Computed values

Within TPSS, CrC (space group Fm-3m) is found to have an electronic DOS in a window of about ±0.4 eV centered on the Fermi energy of 1.041 states/eV per atom.
NbMo3S8 (space group Pmm2) (+2.4% biaxial strain in the (010) plane, other dimensions held) was studied in PBE+D3(BJ), where its electronic DOS in a window of about ±0.4 eV centered on the Fermi energy equals 0.234 states/eV per atom, its strain energy Es equals 15.48 meV atom⁻¹ and its average of the two in-plane principal stresses (tension taken as positive) equals 5.922 GPa.
GeGa₂Sb₂Te₇ (space group P3m1) was studied in r2SCAN, where its electronic DOS in a window of about ±0.4 eV centered on the Fermi energy equals 0.293 states/eV per atom.
Within revPBE, copper gallium silicide (CuGaSi) (space group P4̄3m) is found to have an electronic DOS in a window of about ±0.4 eV centered on the Fermi energy of 0.275 states/eV per atom.
Within rev-vdW-DF2, B₃N₂Sb (space group P6̄m2) (remark: doubtful) is found to have an electronic DOS in a window of about ±0.4 eV centered on the Fermi energy of 0.160 states/eV per atom.
cobalt platinum nickel silicide (CoPtNi₂Si₄) (space group P2₁/m) was studied in revTPSS, where its electronic DOS in a window of about ±0.4 eV centered on the Fermi energy equals 0.301 states/eV per atom.
stage-2 LiC₁₂ (+2.4% uniaxial strain along [1-100]) was studied in vdW-DF-C09, where its electronic DOS in a window of about ±0.4 eV centered on the Fermi energy equals 0.129 states/eV per atom.
Within vdW-DF-cx, Mo₃NbS₆Se₂ (space group Pm) (remark: doubtful) is found to have an electronic DOS in a window of about ±0.4 eV centered on the Fermi energy of 0.257 states/eV per atom.
Within r2SCAN+D3(BJ), barium palladium mercury oxide (Ba₂Pd₇Hg₃O₁₄) (space group C2/m) (+2.4% uniaxial strain along [001]) is found to have an electronic DOS in a window of about ±0.4 eV centered on the Fermi energy of 0.160 states/eV per atom.
Zn₃PBi (space group Pmmm) (at 16 GPa) was studied in PBEsol, where its electronic DOS in a window of about ±0.4 eV centered on the Fermi energy equals 0.225 states/eV per atom.
Co2Ir (space group I4/mmm) was studied in SCAN, where its electronic DOS in a window of about ±0.4 eV centered on the Fermi energy equals 1.058 states/eV per atom and its maximum local spin moment equals 1.894 μ_B.
Within RPBE, AuCuSn2 (space group P-3m1) is found to have an electronic DOS in a window of about ±0.4 eV centered on the Fermi energy of 0.355 states/eV per atom.